- LaSc$_3$Zn$_4$ (P4/mmm, No. 123), neutral La interstitial, 32-atom supercell: r2SCAN+SOC D(E) averaged from about 0.4 eV below to about 0.4 eV above E$_F$ 0.783 states/eV per atom
- ZrRhAl$_2$ (P4/mmm, No. 123), Sn atom occupying an Al lattice site, 1 of 16 replaced: r2SCAN lattice constant a 3.030 angstrom, lattice constant c 7.097 angstrom, mean dopant–neighbour distance over the 4 closest atoms 2.694 angstrom, relative change in volume per atom 1.321 %
- ordered W$_{0.75}$Mo$_{0.25}$C (P-6m2, No. 187), neutral vacancy on the C sublattice (next to 3 Mo and 3 W), 32-atom supercell: revTPSS D(E) averaged from about 0.4 eV below to about 0.4 eV above E$_F$ 0.250 states/eV per atom
- Ni$_4$AuAl$_3$ (P4/mmm, No. 123), Pb atom occupying an Al lattice site (site 1 of 3), 1 of 12 replaced: SG4 energy of substitution 3.0 eV